First-principles data

r2SCAN+rVV10 gives Ge(111):H (one H atop each top-layer Ge atom) at an added H coverage of 9.6 per nm² (1.25 nm² surface cell) (remark: a rebuilt layer, which a real surface needn't reach) a number of broken back bonds in the cell of 6.